Relaxed structures from a DFT study of these cases:
- MoO2Cl2 adsorbed on a full inhibitor layer of hexanethiol (bound by HexSH → C6H13S* + ½ H2; 5.9 per nm²) on bare Mo(110)
- the reaction MoO2Cl2 → MoO2Cl2* (between the inhibitors) at a full inhibitor layer of hexanethiol (bound by HexSH → C6H13S* + ½ H2; 5.9 per nm²) on bare Mo(110)
- the reaction [C6H13S]* + MoO2Cl2 → Cl* + [C6H13S]MoO2Cl* at a full inhibitor layer of hexanethiol (bound by HexSH → C6H13S* + ½ H2; 5.9 per nm²) on bare Mo(110)
- MoO2Cl2 adsorbed on a full inhibitor layer of hexanethiol (bound by HexSH → C6H13S* + ½ H2; 5.9 per nm²), less one molecule per cell, on bare Mo(110)
- the reaction MoO2Cl2 → MoOCl2* + O* at a full inhibitor layer of hexanethiol (bound by HexSH → C6H13S* + ½ H2; 5.9 per nm²), less one molecule per cell, on bare Mo(110)
- the reaction MoO2Cl2 → MoO2Cl* + Cl* at a full inhibitor layer of hexanethiol (bound by HexSH → C6H13S* + ½ H2; 5.9 per nm²), less one molecule per cell, on bare Mo(110)
- the reaction MoO2Cl2 → MoO2Cl2* (between the inhibitors) at a full inhibitor layer of hexanethiol (bound by HexSH → C6H13S* + ½ H2; 5.9 per nm²), less one molecule per cell, on bare Mo(110)
- the reaction [C6H13S]* + MoO2Cl2 → Cl* + [C6H13S]MoO2Cl* at a full inhibitor layer of hexanethiol (bound by HexSH → C6H13S* + ½ H2; 5.9 per nm²), less one molecule per cell, on bare Mo(110)

They can include metastable forms and reference structures, such as a clean host or a free molecule. Learned potentials proposed many of the starting structures, and made any amorphous part.

A slab (C54H117Mo88S9), relaxed in r2SCAN+rVV10 with the first 44 atoms held:
268
Lattice="12.9631 0 0 -6.1003 11.8623 0 0 0 30" pbc="T T F"
Mo 6.482 0 6
Mo 9.15 0.539 6
Mo 11.819 1.078 6
Mo 1.525 1.618 6
Mo 4.194 2.157 6
Mo 6.863 2.696 6
Mo 9.532 3.235 6
Mo -0.762 3.774 6
Mo 1.906 4.314 6
Mo 4.575 4.853 6
Mo 7.244 5.392 6
Mo -3.05 5.931 6
Mo -0.381 6.47 6
Mo 2.288 7.01 6
Mo 4.957 7.549 6
Mo 7.625 8.088 6
Mo -2.669 8.627 6
Mo 0 9.166 6
Mo 2.669 9.706 6
Mo 5.338 10.245 6
Mo -4.957 10.784 6
Mo -2.288 11.323 6
Mo 0 0 8.223
Mo 2.669 0.539 8.223
Mo 5.338 1.078 8.223
Mo 8.007 1.618 8.223
Mo 10.676 2.157 8.223
Mo 0.381 2.696 8.223
Mo 3.05 3.235 8.223
Mo 5.719 3.774 8.223
Mo 8.388 4.314 8.223
Mo -1.906 4.853 8.223
Mo 0.763 5.392 8.223
Mo 3.431 5.931 8.223
Mo 6.1 6.47 8.223
Mo 8.769 7.01 8.223
Mo -1.525 7.549 8.223
Mo 1.144 8.088 8.223
Mo 3.813 8.627 8.223
Mo 6.482 9.166 8.223
Mo -3.813 9.706 8.223
Mo -1.144 10.245 8.223
Mo 1.525 10.784 8.223
Mo 4.194 11.323 8.223
Mo 9.17 0.513 10.422
Mo 1.533 1.611 10.444
Mo 4.212 2.116 10.441
Mo 4.554 4.867 10.439
Mo 7.27 5.374 10.409
Mo -0.402 6.48 10.435
Mo 4.946 7.55 10.449
Mo -2.679 8.632 10.397
Mo 5.362 10.236 10.447
Mo 0.402 11.86 10.448
Mo 11.824 1.089 10.452
Mo 6.866 2.688 10.452
Mo 9.523 3.236 10.464
Mo -0.736 3.764 10.462
Mo 1.919 4.3 10.451
Mo 9.908 5.925 10.464
Mo 2.265 6.991 10.499
Mo 7.621 8.108 10.452
Mo -0.009 9.184 10.466
Mo 2.669 9.712 10.45
Mo -4.967 10.792 10.474
Mo -2.272 11.333 10.486
Mo 3.014 3.244 12.55
Mo 5.702 3.8 12.542
Mo 6.118 6.479 12.527
Mo 8.002 1.62 12.558
Mo 10.673 2.125 12.644
Mo -1.975 4.85 12.594
Mo 8.772 7.022 12.589
Mo -1.527 7.602 12.591
Mo 1.166 8.167 12.646
Mo 3.79 8.661 12.579
Mo -3.803 9.728 12.595
Mo -1.136 10.273 12.58
Mo 4.165 11.356 12.614
Mo 6.864 11.857 12.601
Mo 2.683 0.55 12.701
Mo 5.303 1.103 12.739
Mo 0.316 2.7 12.673
Mo 0.71 5.421 12.721
Mo 6.466 9.139 12.733
Mo 1.52 10.763 12.691
Mo 8.344 4.29 12.76
Mo 3.499 5.997 12.763
S 7.032 2.859 14.377
S 2.259 4.525 14.381
S 9.56 5.598 14.419
S -0.039 7.003 14.384
S 4.978 7.38 14.416
S -5.199 10.353 14.456
S -1.086 2.76 14.686
S 2.877 11.519 14.659
S 3.901 1.081 14.784
H -1.76 10.621 15.435
H 1.537 2.815 15.789
H 11.418 0.674 15.859
H 4.954 5.538 15.93
C -2.151 11.505 15.95
C 1.785 3.85 16.026
H 7.211 8.576 15.983
H 2.756 9.458 15.983
H 4.378 10.171 15.983
H 0.14 1.183 16.07
C 12.066 1.528 16.071
H 8.482 2.225 16.127
C 7.397 2.362 16.126
C 5.349 6.549 16.056
H 6.441 6.484 16.068
H 0.192 9.116 16.096
C 7.837 9.463 16.104
C 3.312 10.393 16.088
H 6.949 1.369 16.195
H -2.053 4.873 16.202
C 9.848 5.123 16.177
C 0.317 6.991 16.191
H -4.084 9.137 16.169
H -3.198 11.309 16.188
H 9.298 4.195 16.331
H 0.874 4.368 16.325
H 1.389 6.78 16.268
H -0.244 6.156 16.615
H 3.784 3.486 16.687
C -0.044 8.322 16.818
H -2.96 7.108 16.992
H -1.125 8.374 16.985
C 2.853 3.899 17.089
H -0.315 11.601 17.078
H 5.839 3.338 17.248
H 7.322 4.269 17.152
C 9.503 6.16 17.221
H 8.426 6.37 17.224
H 3.712 7.273 17.244
H 6.378 10.57 17.235
C -1.377 11.836 17.221
H 9.522 0.287 17.311
H 10.63 2.49 17.344
C 6.93 3.251 17.259
C 4.809 7.24 17.287
H 5.143 8.283 17.311
C 7.434 10.288 17.307
H -4.967 11.229 17.321
H 4.668 1.054 17.41
C 11.7 2.25 17.358
H -0.748 3.22 17.377
H 3.048 4.933 17.395
C 3.002 11.137 17.378
H 1.917 11.278 17.454
H 2.248 2.031 17.943
H 1.793 8.485 17.863
C 0.732 8.609 18.098
H -1.931 10.016 18.242
C 2.378 3.069 18.278
H 0.602 9.668 18.335
C -1.92 11.096 18.439
H 8.484 2.462 18.523
H 4.925 5.482 18.534
H 0.131 1.231 18.646
C 12.034 1.507 18.643
C 7.4 2.635 18.58
H 1.383 3.417 18.583
H -1.929 5.471 18.556
C 9.949 5.631 18.581
C 5.263 6.524 18.56
H 6.36 6.475 18.568
H 7.096 8.603 18.606
H -4.218 9.182 18.597
C 7.701 9.517 18.598
H 4.614 10.443 18.629
H -2.97 11.383 18.584
H 11.476 0.567 18.688
H 6.954 1.636 18.68
H 9.515 4.634 18.729
H 3.197 9.437 18.708
C 3.519 10.48 18.654
H 0.231 5.705 18.803
H 1.878 6.289 18.83
H 4.289 2.718 19.195
C 0.92 6.349 19.36
C 0.426 7.798 19.353
C 3.3 3.096 19.483
H -0.65 7.818 19.569
H -0.107 11.046 19.598
H -2.896 7.488 19.671
C -1.15 11.356 19.726
H -0.652 3.276 19.84
C 7.097 3.445 19.834
H 3.449 4.135 19.807
H 7.573 4.431 19.766
C 9.606 6.498 19.781
H 8.524 6.676 19.822
H 3.688 7.245 19.847
C 4.785 7.187 19.846
H 9.546 0.37 19.911
H 4.983 0.572 19.928
C 11.728 2.345 19.878
H 10.676 2.66 19.854
H 6.023 3.641 19.906
H 5.135 8.227 19.873
C 7.44 10.31 19.871
H 6.403 10.665 19.887
H -4.902 11.215 19.871
C 3.056 11.206 19.911
H 1.964 11.311 19.886
H 0.905 8.315 20.196
H 2.658 1.232 20.328
C 2.759 2.276 20.645
H -1.926 9.582 20.646
H 1.317 4.749 20.79
C 1.097 5.818 20.777
H 1.743 2.616 20.876
C -1.743 10.627 20.925
H 8.643 2.538 21.022
H -1.82 5.625 20.99
H 7.093 1.746 21.149
C 7.566 2.735 21.1
H 4.873 5.433 21.085
C -2.889 5.848 21.076
H 6.349 6.364 21.068
C 5.256 6.459 21.099
H 7.085 8.612 21.135
H -4.212 9.131 21.089
C 7.724 9.503 21.13
H 11.397 0.719 21.238
H 0.083 1.278 21.197
C 12.009 1.626 21.19
H 9.582 4.874 21.176
H 3.005 9.501 21.213
H 4.539 10.333 21.202
C 3.455 10.501 21.201
H -2.725 11.052 21.159
H 1.919 6.334 21.281
H 0.198 5.982 21.377
H 4.644 2.044 21.691
C 3.619 2.363 21.896
H 0.095 10.155 21.965
C -0.852 10.667 22.158
H 3.662 3.391 22.266
C -3.142 6.686 22.32
H -2.609 7.64 22.266
C -1.217 2.495 22.411
H 10.706 2.834 22.437
H -0.585 3.388 22.397
C 7.277 3.509 22.379
H 7.762 4.489 22.368
H 8.757 6.912 22.435
C 4.838 7.144 22.393
C 7.518 10.291 22.416
H -4.795 11.171 22.444
H -0.62 11.696 22.445
H 9.627 0.385 22.49
H 6.205 3.679 22.501
H 3.75 7.22 22.466
H 5.238 8.159 22.451
H 6.488 10.647 22.506
C 3.052 11.264 22.455
H 1.972 11.426 22.485
H 3.229 1.735 22.701
H -1.324 10.181 23.014
H -2.811 6.17 23.223
H 11.945 1.958 23.34
H 7.633 2.971 23.26
H 5.192 6.594 23.267
H 7.741 9.685 23.297
H 3.334 10.724 23.362

A slab (C54Cl2H117Mo89O2S9), relaxed in r2SCAN+rVV10 with the first 44 atoms held:
273
Lattice="12.9631 0 0 -6.1003 11.8623 0 0 0 35" pbc="T T F"
Mo 6.482 0 6
Mo 9.15 0.539 6
Mo 11.819 1.078 6
Mo 1.525 1.618 6
Mo 4.194 2.157 6
Mo 6.863 2.696 6
Mo 9.532 3.235 6
Mo -0.762 3.774 6
Mo 1.906 4.314 6
Mo 4.575 4.853 6
Mo 7.244 5.392 6
Mo -3.05 5.931 6
Mo -0.381 6.47 6
Mo 2.288 7.01 6
Mo 4.957 7.549 6
Mo 7.625 8.088 6
Mo -2.669 8.627 6
Mo 0 9.166 6
Mo 2.669 9.706 6
Mo 5.338 10.245 6
Mo -4.957 10.784 6
Mo -2.288 11.323 6
Mo 0 0 8.223
Mo 2.669 0.539 8.223
Mo 5.338 1.078 8.223
Mo 8.007 1.618 8.223
Mo 10.676 2.157 8.223
Mo 0.381 2.696 8.223
Mo 3.05 3.235 8.223
Mo 5.719 3.774 8.223
Mo 8.388 4.314 8.223
Mo -1.906 4.853 8.223
Mo 0.763 5.392 8.223
Mo 3.431 5.931 8.223
Mo 6.1 6.47 8.223
Mo 8.769 7.01 8.223
Mo -1.525 7.549 8.223
Mo 1.144 8.088 8.223
Mo 3.813 8.627 8.223
Mo 6.482 9.166 8.223
Mo -3.813 9.706 8.223
Mo -1.144 10.245 8.223
Mo 1.525 10.784 8.223
Mo 4.194 11.323 8.223
Mo 9.16 0.519 10.413
Mo 11.829 1.105 10.443
Mo 1.545 1.629 10.436
Mo 4.203 2.144 10.433
Mo 6.861 2.69 10.442
Mo 7.283 5.377 10.406
Mo -0.406 6.473 10.439
Mo 4.966 7.547 10.428
Mo -2.673 8.638 10.422
Mo 5.363 10.223 10.43
Mo 9.547 3.25 10.478
Mo -0.742 3.774 10.474
Mo 1.913 4.311 10.472
Mo 4.551 4.852 10.455
Mo 9.908 5.922 10.471
Mo 2.299 6.981 10.471
Mo 7.643 8.12 10.457
Mo 0.014 9.182 10.482
Mo 2.668 9.693 10.457
Mo -4.985 10.777 10.454
Mo -2.288 11.338 10.455
Mo 0.386 11.85 10.481
Mo 2.623 0.556 12.521
Mo 8.077 1.691 12.506
Mo 5.724 3.822 12.525
Mo 6.139 6.492 12.522
Mo 4.226 11.425 12.522
Mo 0.023 0.006 12.601
Mo 0.319 2.686 12.631
Mo -1.968 4.879 12.64
Mo 8.767 7.028 12.592
Mo -1.48 7.6 12.597
Mo 1.179 8.006 12.587
Mo -1.213 10.304 12.588
Mo 10.705 2.153 12.732
Mo 3.037 3.241 12.704
Mo 3.557 5.982 12.714
Mo 3.76 8.766 12.653
Mo 6.418 9.136 12.681
Mo 5.417 1.147 12.831
Mo 8.325 4.314 12.759
Mo 0.715 5.428 12.774
Mo -3.809 9.69 12.78
Mo 1.59 10.829 12.885
O 2.163 9.134 14.002
O -0.115 11.377 14.003
S 6.949 2.783 14.352
S 9.487 5.608 14.444
S 4.954 7.371 14.389
S 3.632 1.508 14.465
S 2.389 4.746 14.486
Mo 0.073 9.268 14.481
S 7.501 10.371 14.485
S 9.235 0.078 14.59
S -0.114 6.92 14.62
S -0.953 2.978 14.692
Cl -2.365 9.417 14.981
H -3.329 11.496 15.679
H 11.59 0.934 15.949
H 1.961 2.964 15.929
H 4.813 5.559 15.925
H 3.093 9.92 15.916
H 4.697 10.688 15.937
C 3.114 0.611 16.006
C 3.624 10.863 16.044
C 7.23 2.289 16.109
H 3.638 3.501 16.055
C 2.598 3.824 16.121
C 5.191 6.575 16.058
H 6.512 8.869 16.065
C 7.369 9.536 16.15
H 6.809 1.282 16.162
H 0.266 1.537 16.211
C -0.784 1.829 16.152
H 8.315 2.188 16.183
C 9.563 5.136 16.228
H 0.089 5.164 16.166
H 6.277 6.519 16.157
H 8.278 8.933 16.211
H 9.005 4.203 16.308
C 0.239 6.235 16.298
H 2.255 1.162 16.392
H -2.346 4.901 16.379
H 1.306 6.441 16.392
H -1.033 11.829 16.609
Cl 0.543 9.817 16.832
C 4.212 0.496 17.036
H 5.585 3.241 17.125
H 7.044 4.206 17.102
H 8.042 6.434 17.052
H -3.295 7.089 17.126
H 3.467 7.288 17.142
C 6.676 3.18 17.199
C 9.088 6.167 17.233
C 4.559 7.279 17.239
H -0.972 7.776 17.221
H 4.55 1.493 17.333
H 10.639 2.735 17.335
H 4.859 8.332 17.266
C 7.24 10.475 17.331
H 6.269 10.977 17.309
H -4.967 11.26 17.273
C 3.249 11.547 17.344
H 2.187 11.798 17.305
H 9.896 0.629 17.446
C -1.242 2.571 17.395
H -0.792 3.573 17.402
C 2.291 4.381 17.491
C -0.532 6.809 17.477
H 1.22 4.521 17.615
H 2.765 5.348 17.666
H -1.349 6.133 17.727
H -2.576 10.56 17.993
H 2.319 2.393 18.323
C -2.388 11.606 18.267
C 7.095 2.575 18.54
H 3.828 3.255 18.516
H 4.734 5.523 18.487
C 4.996 6.588 18.53
H 1.122 7.734 18.482
H 2.945 9.737 18.455
H 2.746 0.163 18.579
H 6.787 1.523 18.56
H 8.193 2.552 18.583
C 2.74 3.379 18.555
C 9.247 5.584 18.638
H 6.093 6.612 18.581
C 7.407 9.71 18.642
C 3.485 10.683 18.577
H 11.628 0.883 18.736
C -0.91 1.891 18.715
H 8.598 4.708 18.729
H 10.265 5.192 18.75
C 0.357 6.983 18.708
H 6.693 8.876 18.673
H -4.56 9.253 18.659
H 4.549 10.426 18.661
H 0.177 1.761 18.804
H 0.88 6.048 18.926
H -0.494 11.173 19.191
C -1.438 11.665 19.453
H 4.901 0.853 19.666
H -3.348 7.413 19.72
H 10.443 2.802 19.815
H 5.465 3.227 19.789
C 6.56 3.268 19.785
H 6.813 4.336 19.772
C 8.971 6.529 19.799
H 7.94 6.9 19.752
H 3.329 7.156 19.776
C 4.426 7.199 19.803
H -0.924 8.337 19.787
H 4.682 8.264 19.844
H 1.935 11.521 19.804
H 9.557 0.519 19.907
C 11.532 2.684 19.908
H -1.021 3.703 19.877
C 7.226 10.565 19.89
H 6.222 11.001 19.899
H -5.044 11.415 19.858
C 3.022 11.373 19.855
C 2.324 3.78 19.963
H 1.238 3.939 19.994
C -0.413 7.381 19.955
H -1.196 6.637 20.142
H 2.775 4.747 20.217
H -2.24 9.977 20.521
C -2.028 11.037 20.71
H 2.176 1.807 20.795
H 3.77 2.509 20.925
H -2.996 11.503 20.922
H 6.866 1.553 21.035
C 2.704 2.744 21.013
H 4.685 5.44 21.016
C 7.096 2.624 21.058
H 8.191 2.687 21.055
C 9.21 5.834 21.135
C 4.941 6.505 21.058
H 6.037 6.541 21.059
H 1.157 8.33 21.074
H -4.518 9.325 21.14
H 2.909 9.618 21.089
H 4.453 10.429 21.149
C 3.371 10.61 21.125
C 11.857 2.044 21.249
H 8.587 4.935 21.181
H -2.719 5.473 21.164
H 1.118 6.585 21.231
C 0.479 7.477 21.187
H 6.741 8.938 21.201
C 7.448 9.776 21.171
H 11.42 1.04 21.28
H -0.023 1.899 21.327
H -0.157 10.693 21.748
C -1.121 11.179 21.923
H 5.173 0.371 22.14
C 6.545 3.241 22.336
C 4.408 7.112 22.348
H -3.393 7.598 22.346
C 11.359 2.861 22.433
H 10.274 2.993 22.392
H 5.457 3.147 22.382
C 2.397 3.203 22.431
H -1.156 3.859 22.436
H 6.781 4.307 22.397
C 8.943 6.703 22.355
H 7.901 7.033 22.39
H 3.315 7.079 22.375
H 4.704 8.16 22.441
C 7.305 10.614 22.434
C 2.948 11.33 22.399
H -4.958 11.455 22.427
H 1.868 11.491 22.42
H 9.524 0.45 22.472
H 1.336 3.436 22.548
C -0.306 7.598 22.485
H -0.988 8.45 22.452
H 6.298 11.029 22.525
H 2.961 4.108 22.675
H -0.909 6.702 22.659
H -1.562 10.733 22.817
H 2.654 2.439 23.167
H 6.957 2.755 23.223
H 4.781 6.579 23.225
H 9.152 6.161 23.28
H 0.351 7.731 23.347
H 7.504 10.022 23.33
H 3.218 10.761 23.291
H 11.603 2.384 23.384

A slab (C54Cl2H117Mo89O2S9), relaxed in r2SCAN+rVV10 with the first 44 atoms held:
273
Lattice="12.9631 0 0 -6.1003 11.8623 0 0 0 35" pbc="T T F"
Mo 6.482 0 6
Mo 9.15 0.539 6
Mo 11.819 1.078 6
Mo 1.525 1.618 6
Mo 4.194 2.157 6
Mo 6.863 2.696 6
Mo 9.532 3.235 6
Mo -0.762 3.774 6
Mo 1.906 4.314 6
Mo 4.575 4.853 6
Mo 7.244 5.392 6
Mo -3.05 5.931 6
Mo -0.381 6.47 6
Mo 2.288 7.01 6
Mo 4.957 7.549 6
Mo 7.625 8.088 6
Mo -2.669 8.627 6
Mo 0 9.166 6
Mo 2.669 9.706 6
Mo 5.338 10.245 6
Mo -4.957 10.784 6
Mo -2.288 11.323 6
Mo 0 0 8.223
Mo 2.669 0.539 8.223
Mo 5.338 1.078 8.223
Mo 8.007 1.618 8.223
Mo 10.676 2.157 8.223
Mo 0.381 2.696 8.223
Mo 3.05 3.235 8.223
Mo 5.719 3.774 8.223
Mo 8.388 4.314 8.223
Mo -1.906 4.853 8.223
Mo 0.763 5.392 8.223
Mo 3.431 5.931 8.223
Mo 6.1 6.47 8.223
Mo 8.769 7.01 8.223
Mo -1.525 7.549 8.223
Mo 1.144 8.088 8.223
Mo 3.813 8.627 8.223
Mo 6.482 9.166 8.223
Mo -3.813 9.706 8.223
Mo -1.144 10.245 8.223
Mo 1.525 10.784 8.223
Mo 4.194 11.323 8.223
Mo 9.16 0.521 10.42
Mo 11.784 1.102 10.407
Mo 4.196 2.106 10.434
Mo 6.864 2.698 10.433
Mo 9.499 3.239 10.427
Mo -0.751 3.755 10.442
Mo 1.929 4.317 10.441
Mo 4.568 4.877 10.446
Mo 7.256 5.408 10.442
Mo -0.378 6.478 10.44
Mo 2.318 6.984 10.419
Mo -2.666 8.612 10.437
Mo -0.003 9.171 10.439
Mo 2.676 9.726 10.438
Mo 0.387 11.85 10.442
Mo 1.511 1.592 10.49
Mo 9.905 5.933 10.499
Mo 4.955 7.556 10.465
Mo 7.624 8.108 10.496
Mo 5.373 10.245 10.455
Mo -4.973 10.789 10.479
Mo -2.305 11.322 10.506
Mo 7.942 1.566 12.518
Mo 2.995 3.232 12.543
Mo 5.661 3.763 12.493
Mo -1.859 4.796 12.52
Mo 1.237 8.132 12.502
Mo 12.759 0.142 12.637
Mo 0.408 2.74 12.622
Mo 3.833 8.648 12.576
Mo -1.067 10.233 12.573
Mo 4.108 11.358 12.6
Mo 2.666 0.423 12.705
Mo 5.27 1.12 12.715
Mo 10.576 2.211 12.737
Mo 0.749 5.477 12.683
Mo 6.1 6.445 12.701
Mo 8.736 7.053 12.664
Mo 6.451 9.232 12.658
Mo 1.523 10.753 12.747
Mo 8.374 4.275 12.848
Mo 3.433 5.911 12.773
Mo -1.437 7.52 12.773
Mo -3.615 9.54 12.764
O 10.039 3.786 14.028
O -0.861 5.886 14
S -5.133 10.74 14.217
S 6.95 2.791 14.325
S 2.205 4.459 14.429
S 0.066 8.91 14.417
S -0.815 1.745 14.51
Mo -2.914 5.885 14.509
S 4.63 7.309 14.47
S 2.845 11.68 14.639
S 3.909 1.146 14.723
Cl 7.579 5.833 14.746
S -3.257 8.239 14.942
H 1.421 0.534 15.809
H -0.598 3.761 15.782
H -0.306 7.109 15.94
H 2.533 9.645 15.939
H -0.566 11.705 15.947
H 1.359 7.717 16.021
C 0.304 8.01 16.041
H -2.115 10.879 15.965
C -4.927 11.344 15.952
H 8.408 2.314 16.118
C 7.326 2.455 16.106
C -0.601 2.712 16.087
H 4.162 10.315 16.123
C 3.099 10.564 16.106
C -1.642 11.857 16.078
H 2.302 2.909 16.192
H 3.716 3.92 16.184
C 2.623 3.951 16.16
H 4.26 5.776 16.239
C 4.842 6.692 16.213
H 7.675 8.862 16.15
H 6.862 1.482 16.281
H 5.894 6.419 16.281
H -4.036 10.833 16.304
H 0.396 2.444 16.444
C 8.534 8.244 16.405
H 8.191 7.219 16.505
H 6.009 11.71 16.568
H 10.371 2.904 16.84
Cl -2.646 5.568 16.943
C 6.893 11.181 16.932
H 5.825 3.73 17.005
H 6.609 10.132 17.048
C 6.879 3.461 17.148
H 7.467 4.38 17.069
C 11.318 2.466 17.161
H 0.947 4.845 17.174
H -1.099 9.114 17.214
H 11.159 1.397 17.317
C 2.03 4.751 17.296
H 2.423 5.773 17.303
H 3.425 7.886 17.332
H 5.054 8.544 17.291
C -0.056 8.797 17.277
H 0.545 9.709 17.339
H 1.598 11.554 17.279
H 9.279 0.421 17.377
C 4.123 0.698 17.384
H 3.045 0.896 17.414
H 4.593 1.689 17.375
C 4.485 7.61 17.357
C 2.666 11.316 17.352
C -3.753 8.623 17.709
H -3.468 9.678 17.727
H -2.833 8.041 17.802
H 0.778 0.93 18.144
H -0.83 4.137 18.217
C -5.594 11.738 18.276
C 7.087 2.829 18.524
C -1.18 3.129 18.459
H -0.464 7.043 18.455
C 0.155 7.947 18.529
H 6.494 1.909 18.587
H 8.132 2.511 18.607
H 1.913 3.043 18.596
C 2.358 4.047 18.612
H 1.197 7.599 18.56
H -4.661 11.231 18.551
H 3.443 3.881 18.673
H 4.296 5.922 18.673
H 5.888 6.635 18.659
C 4.821 6.884 18.66
H 2.385 9.631 18.67
H 3.994 10.313 18.711
C 2.934 10.579 18.655
H -2.02 10.827 18.669
H -0.495 11.676 18.682
C -1.582 11.83 18.658
H 7.344 8.803 18.79
H -0.316 2.586 18.859
H 8.112 7.227 18.907
C 8.315 8.305 18.904
H 9.864 3.8 19.139
H 11.585 0.319 19.244
C 10.728 3.265 19.548
C 6.408 11.628 19.451
H 6.114 10.581 19.597
C 6.746 3.715 19.713
H 5.698 4.039 19.651
H 7.351 4.632 19.68
H 0.811 4.968 19.787
C -0.166 8.686 19.822
H -1.217 8.991 19.811
H 1.494 11.685 19.82
H 9.205 0.496 19.852
C 4.071 0.728 19.901
H 2.984 0.874 19.86
H 4.503 1.737 19.889
H 10.373 2.277 19.87
C 1.888 4.785 19.855
H 2.357 5.775 19.893
C 4.486 7.645 19.933
H 3.425 7.927 19.932
H 0.411 9.617 19.869
C 2.556 11.408 19.876
H 5.046 8.587 19.959
C -4.029 8.709 20.236
H -3.704 9.757 20.18
H -1.319 5 20.375
H -3.121 8.118 20.408
H 0.531 1.323 20.54
C 0.189 0.298 20.727
C -1.688 4.036 20.743
H -5.006 11.578 20.938
H 6.411 2.052 21.027
C 6.983 2.987 21.031
H -0.462 6.923 21.01
H 8.035 2.687 21.08
H 1.711 3.04 21.091
H -0.815 3.508 21.147
C 2.199 4.02 21.135
H 5.844 6.515 21.145
H 1.164 7.557 21.076
C 0.108 7.857 21.068
C 4.436 0.031 21.204
H 3.275 3.808 21.175
H 4.211 5.909 21.16
C 4.798 6.833 21.181
H 7.067 9.099 21.215
H 2.284 9.754 21.22
H 3.891 10.435 21.242
C 2.83 10.703 21.196
H -2.095 10.886 21.206
H -0.578 11.745 21.242
C 7.991 8.545 21.419
H 9.393 4.822 21.461
H 7.7 7.492 21.501
H 11.329 0.861 21.75
C 10.262 4.283 21.849
C 12.239 0.287 21.941
H 5.839 11.132 22.205
H 9.903 3.346 22.283
C 6.618 3.799 22.264
H 5.559 4.07 22.258
H 7.191 4.729 22.312
H 9.106 0.626 22.417
C 3.971 0.79 22.438
H 2.885 0.924 22.426
C 1.767 4.751 22.399
H 0.693 4.949 22.389
C -0.231 8.582 22.363
H -1.287 8.858 22.39
C 2.459 11.542 22.411
H 1.393 11.786 22.411
H 4.421 1.786 22.48
H 2.276 5.714 22.491
C 4.529 7.583 22.477
H 3.483 7.895 22.542
H 5.142 8.486 22.542
H 0.348 9.504 22.464
H -2.272 4.879 22.658
C -4.376 9.012 22.739
H -4.067 10.06 22.683
H -0.232 0.723 22.813
H -3.495 8.422 23.001
H 6.816 3.241 23.182
H -0.025 7.96 23.237
H 1.994 4.168 23.294
H 2.683 11.022 23.344
H 4.234 0.264 23.358
H 4.749 6.966 23.35
H 7.87 8.92 23.557
